DFT results

| Formula | Symmetry | Theory | Bulk modulus B<sub>0</sub> [GPa] |
|---|---|---|---|
| Rb<sub>3</sub>AlGa<sub>2</sub>O<sub>6</sub> | C2/m, no. 12 | MACE-MPA-0 (machine-learned potential) | 102 |